r²SCAN+rVV10 predicts that La8AsP3S4 (space group R-3m, No. 166) has a number of electrons in occupied 5d states per La atom of 2.0, a number of electrons in occupied 4f states per La atom of 0.2, a lanthanum 4f band centre (filled states only, Fermi level at zero) of -2.43 eV, a number of electrons in occupied 4s states per As atom of 1.4, an arsenic 4s band centre (filled states only, Fermi level at zero) of -10.48 eV and a number of electrons in occupied 4p states per As atom of 3.7.
r2SCAN gives Ba7RhB6O18 (space group R-3, No. 148) a number of electrons in occupied 5p states per Ba atom of 5.9, a barium 5p band centre (filled states only, valence band top at zero) of -10.73 eV, a number of electrons in occupied 4d states per Rh atom of 7.0, a rhodium 4d band centre (filled states only, valence band top at zero) of -2.80 eV, a number of electrons in occupied 2p states per B atom of 1.1 and a boron 2p band centre (filled states only, valence band top at zero) of -4.19 eV.
r²SCAN+rVV10 predicts that C7H8Cl3N4ORe (space group P-1, No. 2) has a number of electrons in occupied 2p states per N atom of 3.1, a nitrogen 2p band centre (filled states only, valence band top at zero) of -6.55 eV, a number of electrons in occupied 1s states per H atom of 0.7, a hydrogen 1s band centre (filled states only, valence band top at zero) of -7.28 eV, a number of electrons in occupied 3p states per Cl atom of 5.5 and a chlorine 3p band centre (filled states only, valence band top at zero) of -2.67 eV.
r2SCAN gives La2Ni5Zn5 (space group Pmmm) a number of electrons in occupied 5d states per La atom of 2.7, a lanthanum 5d band centre (filled states only, Fermi level at zero) of -2.56 eV, a number of electrons in occupied 4f states per La atom of 0.2, a lanthanum 4f band centre (filled states only, Fermi level at zero) of -1.83 eV, a number of electrons in occupied 3d states per Ni atom of 9.0 and a nickel 3d band centre (filled states only, Fermi level at zero) of -1.72 eV.